Calculated properties

Calculations on Ba2CaCl6 (Immm) with r²SCAN+rVV10 shifted to the HSE06 gap yield a lowest photon energy with direct absorption coefficient α_dir ≥ 1 μm⁻¹ of 6.88 eV, a calculated absorption edge offset above E_g of 0.34 eV, a lowest photon energy with direct absorption coefficient α_dir ≥ 10 μm⁻¹ of 7.38 eV, a linear absorption coefficient (direct transitions, 589 nm) of 0.00 per μm and an ideal solar cell efficiency η (thickness L = 0.5 μm, direct absorption) of 0.0 %. With r²SCAN+U shifted to the HSE06 gap, we obtain for RbFePaO4 (#74) a lowest photon energy with direct absorption coefficient α_dir ≥ 1 μm⁻¹ of 3.87 eV, a calculated absorption edge offset above E_g of 0.28 eV, a lowest photon energy with direct absorption coefficient α_dir ≥ 10 μm⁻¹ of 4.34 eV, a linear absorption coefficient (direct transitions, 589 nm) of 0.00 per μm and an ideal solar cell efficiency η (thickness L = 0.5 μm, direct absorption) of 0.3 %. With r²SCAN shifted to the HSE06 gap, we obtain for Ba3In2NpO9 (#164) a lowest photon energy with direct absorption coefficient α_dir ≥ 1 μm⁻¹ of 3.40 eV, a calculated absorption edge offset above E_g of 0.16 eV, a lowest photon energy with direct absorption coefficient α_dir ≥ 10 μm⁻¹ of 4.00 eV, a linear absorption coefficient (direct transitions, 589 nm) of 0.00 per μm and an ideal solar cell efficiency η (thickness L = 0.5 μm, direct absorption) of 1.7 %. With r²SCAN shifted to the HSE06 gap + spin-orbit coupling, we obtain for Ba6Bi2Te3O18 (#71) a lowest photon energy with direct absorption coefficient α_dir ≥ 1 μm⁻¹ of 3.45 eV, a calculated absorption edge offset above E_g of 0.59 eV, a lowest photon energy with direct absorption coefficient α_dir ≥ 10 μm⁻¹ of 3.79 eV, a linear absorption coefficient (direct transitions, 589 nm) of 0.00 per μm and an ideal solar cell efficiency η (thickness L = 0.5 μm, direct absorption) of 1.2 %. With r²SCAN shifted to the HSE06 gap, we obtain for LaSiO3F (#190) a lowest photon energy with direct absorption coefficient α_dir ≥ 1 μm⁻¹ of 7.44 eV, a calculated absorption edge offset above E_g of 0.11 eV, a lowest photon energy with direct absorption coefficient α_dir ≥ 10 μm⁻¹ of 7.67 eV, a linear absorption coefficient (direct transitions, 589 nm) of 0.00 per μm and an ideal solar cell efficiency η (thickness L = 0.5 μm, direct absorption) of 0.0 %. Calculations on tetragonal Tl3PbBr5 with r²SCAN+rVV10 shifted to the HSE06 gap yield a lowest photon energy with direct absorption coefficient α_dir ≥ 1 μm⁻¹ of 3.63 eV, a calculated absorption edge offset above E_g of 0.13 eV, a lowest photon energy with direct absorption coefficient α_dir ≥ 10 μm⁻¹ of 3.84 eV, a linear absorption coefficient (direct transitions, 589 nm) of 0.00 per μm and an ideal solar cell efficiency η (thickness L = 0.5 μm, direct absorption) of 0.9 %. Calculations on YNb2O5N (#1) with r²SCAN shifted to the HSE06 gap yield a lowest photon energy with direct absorption coefficient α_dir ≥ 1 μm⁻¹ of 3.96 eV, a calculated absorption edge offset above E_g of 0.06 eV, a lowest photon energy with direct absorption coefficient α_dir ≥ 10 μm⁻¹ of 4.15 eV, a linear absorption coefficient (direct transitions, 589 nm) of 0.00 per μm and an ideal solar cell efficiency η (thickness L = 0.5 μm, direct absorption) of 0.1 %. With r²SCAN shifted to the HSE06 gap, we obtain for NaTlCdF6 (#102) a lowest photon energy with direct absorption coefficient α_dir ≥ 1 μm⁻¹ of 5.24 eV, a calculated absorption edge offset above E_g of 0.64 eV, a lowest photon energy with direct absorption coefficient α_dir ≥ 10 μm⁻¹ of 5.83 eV, a linear absorption coefficient (direct transitions, 589 nm) of 0.00 per μm and an ideal solar cell efficiency η (thickness L = 0.5 μm, direct absorption) of 0.0 %. Calculations on K3NaCr2O8 (#164) with r²SCAN shifted to the HSE06 gap yield a lowest photon energy with direct absorption coefficient α_dir ≥ 1 μm⁻¹ of 4.58 eV, a calculated absorption edge offset above E_g of 0.09 eV, a lowest photon energy with direct absorption coefficient α_dir ≥ 10 μm⁻¹ of 4.65 eV, a linear absorption coefficient (direct transitions, 589 nm) of 0.00 per μm and an ideal solar cell efficiency η (thickness L = 0.5 μm, direct absorption) of 0.0 %. Calculations on CaAl4Si2O11 (#9) with r²SCAN shifted to the HSE06 gap yield a lowest photon energy with direct absorption coefficient α_dir ≥ 1 μm⁻¹ of 7.71 eV, a calculated absorption edge offset above E_g of 0.35 eV, a lowest photon energy with direct absorption coefficient α_dir ≥ 10 μm⁻¹ of 8.00 eV, a linear absorption coefficient (direct transitions, 589 nm) of 0.00 per μm and an ideal solar cell efficiency η (thickness L = 0.5 μm, direct absorption) of 0.0 %. Calculations on Cs3KHg2Cl8 (P-3m1) with r²SCAN+rVV10 shifted to the HSE06 gap yield a lowest photon energy with direct absorption coefficient α_dir ≥ 1 μm⁻¹ of 4.48 eV, a calculated absorption edge offset above E_g of 0.01 eV, a lowest photon energy with direct absorption coefficient α_dir ≥ 10 μm⁻¹ of 4.93 eV, a linear absorption coefficient (direct transitions, 589 nm) of 0.00 per μm and an ideal solar cell efficiency η (thickness L = 0.5 μm, direct absorption) of 0.0 %. With r²SCAN+rVV10 shifted to the HSE06 gap, we obtain for Ca4O3(OH)2 (P-3m1) a lowest photon energy with direct absorption coefficient α_dir ≥ 1 μm⁻¹ of 5.99 eV, a calculated absorption edge offset above E_g of 0.20 eV, a lowest photon energy with direct absorption coefficient α_dir ≥ 10 μm⁻¹ of 6.06 eV, a linear absorption coefficient (direct transitions, 589 nm) of 0.00 per μm and an ideal solar cell efficiency η (thickness L = 0.5 μm, direct absorption) of 0.0 %. Calculations on K5Pr4Si4O16F (#82) with r²SCAN shifted to the HSE06 gap (remark: 4f levels left out) yield a lowest photon energy with direct absorption coefficient α_dir ≥ 1 μm⁻¹ of 7.01 eV, a calculated absorption edge offset above E_g of 0.17 eV, a lowest photon energy with direct absorption coefficient α_dir ≥ 10 μm⁻¹ of 7.12 eV, a linear absorption coefficient (direct transitions, 589 nm) of 0.00 per μm and an ideal solar cell efficiency η (thickness L = 0.5 μm, direct absorption) of 0.0 %. With r²SCAN+rVV10 shifted to the HSE06 gap, we obtain for CuSnH2F8 (#2) a lowest photon energy with direct absorption coefficient α_dir ≥ 1 μm⁻¹ of 5.23 eV, a calculated absorption edge offset above E_g of 0.11 eV, a lowest photon energy with direct absorption coefficient α_dir ≥ 10 μm⁻¹ of 7.85 eV, a linear absorption coefficient (direct transitions, 589 nm) of 0.00 per μm and an ideal solar cell efficiency η (thickness L = 0.5 μm, direct absorption) of 0.0 %. Calculations on C16H16N2O2Pd (#14) with r²SCAN+rVV10 shifted to the HSE06 gap yield a lowest photon energy with direct absorption coefficient α_dir ≥ 1 μm⁻¹ of 3.07 eV, a calculated absorption edge offset above E_g of 0.06 eV, a lowest photon energy with direct absorption coefficient α_dir ≥ 10 μm⁻¹ of 3.15 eV, a linear absorption coefficient (direct transitions, 589 nm) of 0.00 per μm and an ideal solar cell efficiency η (thickness L = 0.5 μm, direct absorption) of 3.7 %. With r²SCAN shifted to the HSE06 gap, we obtain for mullite-type PbAlO(BO3) a lowest photon energy with direct absorption coefficient α_dir ≥ 1 μm⁻¹ of 4.72 eV, a calculated absorption edge offset above E_g of 0.68 eV, a lowest photon energy with direct absorption coefficient α_dir ≥ 10 μm⁻¹ of 4.77 eV, a linear absorption coefficient (direct transitions, 589 nm) of 0.00 per μm and an ideal solar cell efficiency η (thickness L = 0.5 μm, direct absorption) of 0.0 %. With r²SCAN shifted to the HSE06 gap, we obtain for CsLiSO4 (#62) a lowest photon energy with direct absorption coefficient α_dir ≥ 1 μm⁻¹ of 8.19 eV, a calculated absorption edge offset above E_g of 1.06 eV, a lowest photon energy with direct absorption coefficient α_dir ≥ 10 μm⁻¹ of 8.83 eV, a linear absorption coefficient (direct transitions, 589 nm) of 0.00 per μm and an ideal solar cell efficiency η (thickness L = 0.5 μm, direct absorption) of 0.0 %. Calculations on LiOsF6 (R-3) with r²SCAN shifted to the HSE06 gap yield a lowest photon energy with direct absorption coefficient α_dir ≥ 1 μm⁻¹ of 3.73 eV, a calculated absorption edge offset above E_g of 0.13 eV, a lowest photon energy with direct absorption coefficient α_dir ≥ 10 μm⁻¹ of 3.85 eV, a linear absorption coefficient (direct transitions, 589 nm) of 0.00 per μm and an ideal solar cell efficiency η (thickness L = 0.5 μm, direct absorption) of 0.5 %. With r²SCAN shifted to the HSE06 gap, we obtain for Li2LaTcN4 (#31) a lowest photon energy with direct absorption coefficient α_dir ≥ 1 μm⁻¹ of 2.95 eV, a calculated absorption edge offset above E_g of 0.10 eV, a lowest photon energy with direct absorption coefficient α_dir ≥ 10 μm⁻¹ of 3.07 eV, a linear absorption coefficient (direct transitions, 589 nm) of 0.00 per μm and an ideal solar cell efficiency η (thickness L = 0.5 μm, direct absorption) of 5.1 %. Calculations on Ba3Sc2O5Se (#123) with r²SCAN shifted to the HSE06 gap yield a lowest photon energy with direct absorption coefficient α_dir ≥ 1 μm⁻¹ of 4.07 eV, a calculated absorption edge offset above E_g of 0.64 eV, a lowest photon energy with direct absorption coefficient α_dir ≥ 10 μm⁻¹ of 4.78 eV, a linear absorption coefficient (direct transitions, 589 nm) of 0.00 per μm and an ideal solar cell efficiency η (thickness L = 0.5 μm, direct absorption) of 0.1 %. Calculations on K2Cu3Zn(PO4)3F (#11) with r²SCAN shifted to the HSE06 gap yield a lowest photon energy with direct absorption coefficient α_dir ≥ 1 μm⁻¹ of 4.07 eV, a calculated absorption edge offset above E_g of 0.03 eV, a lowest photon energy with direct absorption coefficient α_dir ≥ 10 μm⁻¹ of 4.17 eV, a linear absorption coefficient (direct transitions, 589 nm) of 0.00 per μm and an ideal solar cell efficiency η (thickness L = 0.5 μm, direct absorption) of 0.0 %. With r²SCAN shifted to the HSE06 gap, we obtain for Gd2Ge2O7 (#1) a lowest photon energy with direct absorption coefficient α_dir ≥ 1 μm⁻¹ of 5.70 eV, a calculated absorption edge offset above E_g of 0.18 eV, a lowest photon energy with direct absorption coefficient α_dir ≥ 10 μm⁻¹ of 6.19 eV, a linear absorption coefficient (direct transitions, 589 nm) of 0.00 per μm and an ideal solar cell efficiency η (thickness L = 0.5 μm, direct absorption) of 0.0 %. With r²SCAN+U shifted to the HSE06 gap, we obtain for Na2MnGaF8 (#65) a lowest photon energy with direct absorption coefficient α_dir ≥ 1 μm⁻¹ of 5.64 eV, a calculated absorption edge offset above E_g of 1.53 eV, a lowest photon energy with direct absorption coefficient α_dir ≥ 10 μm⁻¹ of 7.08 eV, a linear absorption coefficient (direct transitions, 589 nm) of 0.00 per μm and an ideal solar cell efficiency η (thickness L = 0.5 μm, direct absorption) of 0.0 %. With r²SCAN+rVV10 shifted to the HSE06 gap, we obtain for NaBeCl3 (P-1) a lowest photon energy with direct absorption coefficient α_dir ≥ 1 μm⁻¹ of 7.27 eV, a calculated absorption edge offset above E_g of 0.17 eV, a lowest photon energy with direct absorption coefficient α_dir ≥ 10 μm⁻¹ of 7.93 eV, a linear absorption coefficient (direct transitions, 589 nm) of 0.00 per μm and an ideal solar cell efficiency η (thickness L = 0.5 μm, direct absorption) of 0.0 %. With r²SCAN shifted to the HSE06 gap, we obtain for Zn2TiON2 (#36) a lowest photon energy with direct absorption coefficient α_dir ≥ 1 μm⁻¹ of 3.44 eV, a calculated absorption edge offset above E_g of 0.07 eV, a lowest photon energy with direct absorption coefficient α_dir ≥ 10 μm⁻¹ of 4.30 eV, a linear absorption coefficient (direct transitions, 589 nm) of 0.00 per μm and an ideal solar cell efficiency η (thickness L = 0.5 μm, direct absorption) of 1.3 %. With r²SCAN shifted to the HSE06 gap, we obtain for Al2AmCmO6 (#44) a lowest photon energy with direct absorption coefficient α_dir ≥ 1 μm⁻¹ of 3.15 eV, a calculated absorption edge offset above E_g of 0.39 eV, a lowest photon energy with direct absorption coefficient α_dir ≥ 10 μm⁻¹ of 3.24 eV, a linear absorption coefficient (direct transitions, 589 nm) of 0.00 per μm and an ideal solar cell efficiency η (thickness L = 0.5 μm, direct absorption) of 2.6 %. With r²SCAN+U shifted to the HSE06 gap, we obtain for Hg3VTe2F6 (#12) a lowest photon energy with direct absorption coefficient α_dir ≥ 1 μm⁻¹ of 3.83 eV, a calculated absorption edge offset above E_g of 0.75 eV, a lowest photon energy with direct absorption coefficient α_dir ≥ 10 μm⁻¹ of 4.76 eV, a linear absorption coefficient (direct transitions, 589 nm) of 0.00 per μm and an ideal solar cell efficiency η (thickness L = 0.5 μm, direct absorption) of 0.7 %. Calculations on Cd3Zn3(BO3)4 (#146) with r²SCAN shifted to the HSE06 gap yield a lowest photon energy with direct absorption coefficient α_dir ≥ 1 μm⁻¹ of 4.55 eV, a calculated absorption edge offset above E_g of 0.70 eV, a lowest photon energy with direct absorption coefficient α_dir ≥ 10 μm⁻¹ of 5.88 eV, a linear absorption coefficient (direct transitions, 589 nm) of 0.00 per μm and an ideal solar cell efficiency η (thickness L = 0.5 μm, direct absorption) of 0.0 %. Calculations on Ra(OH)2·H2O (Pmc21) with r²SCAN+rVV10 shifted to the HSE06 gap yield a lowest photon energy with direct absorption coefficient α_dir ≥ 1 μm⁻¹ of 5.82 eV, a calculated absorption edge offset above E_g of 0.32 eV, a lowest photon energy with direct absorption coefficient α_dir ≥ 10 μm⁻¹ of 7.37 eV, a linear absorption coefficient (direct transitions, 589 nm) of 0.00 per μm and an ideal solar cell efficiency η (thickness L = 0.5 μm, direct absorption) of 0.0 %. With r²SCAN+rVV10 shifted to the HSE06 gap, we obtain for CsNdS2 (#194) (remark: 4f levels left out) a lowest photon energy with direct absorption coefficient α_dir ≥ 1 μm⁻¹ of 3.50 eV, a calculated absorption edge offset above E_g of 0.43 eV, a lowest photon energy with direct absorption coefficient α_dir ≥ 10 μm⁻¹ of 3.70 eV, a linear absorption coefficient (direct transitions, 589 nm) of 0.00 per μm and an ideal solar cell efficiency η (thickness L = 0.5 μm, direct absorption) of 1.1 %. With r²SCAN+rVV10 shifted to the HSE06 gap, we obtain for OsC3O3Cl2 (#12) a lowest photon energy with direct absorption coefficient α_dir ≥ 1 μm⁻¹ of 4.21 eV, a calculated absorption edge offset above E_g of 0.18 eV, a lowest photon energy with direct absorption coefficient α_dir ≥ 10 μm⁻¹ of 4.30 eV, a linear absorption coefficient (direct transitions, 589 nm) of 0.00 per μm and an ideal solar cell efficiency η (thickness L = 0.5 μm, direct absorption) of 0.0 %. With r²SCAN shifted to the HSE06 gap, we obtain for α-Mg2V2O7 (P21/c) a lowest photon energy with direct absorption coefficient α_dir ≥ 1 μm⁻¹ of 4.83 eV, a calculated absorption edge offset above E_g of 0.05 eV, a lowest photon energy with direct absorption coefficient α_dir ≥ 10 μm⁻¹ of 4.99 eV, a linear absorption coefficient (direct transitions, 589 nm) of 0.00 per μm and an ideal solar cell efficiency η (thickness L = 0.5 μm, direct absorption) of 0.0 %.